| formula | symmetry | case | theory | remark | result | lab value |
|---|---|---|---|---|---|---|
| zinc-blende GaN | F-43m | Si substituting for Ga, 1 in 16 | SevenNet-0 (machine-learned potential) | - | substitution energy E_sub -0.99 eV | - |
| gallium aluminum antimonide (GaAl₄Sb₅) | #44 | (100) surface, 4.4 Å thick | DFT-PBE | doubtful: it includes the strain energy of another functional's geometry | surface energy γ 0.47 J/m^2 | - |
| GeSi5 | Imm2 | (100) surface, 7.8 Å film, hydrogen-capped | DFT-PBE | - | centre-to-centre vertical distance between the film's highest and lowest atoms other than hydrogen 5.832 Å; minimum pair distance r_min (H atoms omitted) 2.352 Å | - |
| cubic BSb(110) surface | - | 7.4 Å thick | r2SCAN+D3(BJ) | - | IP 4.88 eV | - |
| Bi₂Sb₂As₃Br₃ | #8 | - | PBE+D3(BJ) | - | cell length a 15.18 Å; b-axis length 4.053 Å; cell length c 9.179 Å; mass density 6.621 g/cm³; average nearest-neighbor distance 2.751 Å; β (conventional cell) 90.68 ° | - |
| TaNbS2F4 | P4/mmm | neutral Nb vacancy, 32-atom cell | DFT (LDA) | doubtful: the average over energy may be far from the value at the Fermi level itself, and can even change the other way | DOS near E_F (about ±0.4 eV) 0.307 states/eV per atom | - |
| iron tantalum oxide (FeTaO₄) | #14 | - | DFT-PBE | - | cell length a 5.623 Å; b-axis length 4.744 Å; cell length c 5.632 Å | - |
| Pt-Au compound PtAu₃ | #12 | (010) surface, 4.3 Å thick | RPBE | - | workfunction 4.63 eV | - |
| magnesium tin oxide (MgSn₃O₄) | #107 | - | r2SCAN+D3(BJ) | - | theoretical widest DOS gap near the Fermi level E_F 1.586 eV; theoretical energy gap between occupied and unoccupied states 1.586 eV | - |
| SiSSe | #156 | 2D sheet, thickness of 4 layers | r2SCAN+rVV10 | doubtful | electron affinity 4.92 eV | - |
| yttrium aluminum oxide (YAl₃O₆) | #146 | neutral yttrium vacancy, 40-atom simulation cell | revPBE | - | total magnetic moment per cell 3 μB; largest on-site spin moment 0.512 μB | - |
| orthorhombic tridymite (SiO₂) | #20 | (110) surface, 13.2 Å thick | DFT-PBEsol | - | electron affinity 5.04 eV | SiO2 (amorphous): electron affinity = 0.9 eV (300 K, approximate) |
| L10 FeNi(110) surface | - | 8.7 Å thick | DFT-PBEsol | - | workfunction 4.71 eV | - |
| Al₆PAs₅ | #6 | neutral arsenic on the aluminum site (site 5 of 6), 24-atom simulation cell | PBEsol+D3(BJ) | - | total magnetic moment per cell 0.000 μB; largest on-site spin moment 0.002 μB | - |
| potassium chloride (KCl) | - | (110) surface, 6.8 Å thick | DFT-PBE | - | surface energy γ 0.26 J/m^2 | KCl (Fm-3m): surface energy = 0.11 J/m² (298 K) |
| indium gallium aluminum arsenide (In₂Ga₃Al₂As₇) | #1 | neutral indium on the aluminum site (site 2 of 2), 28-atom supercell, elemental reference states | SevenNet-l3i5 (machine-learned potential) | - | defect formation energy 0.54 eV | - |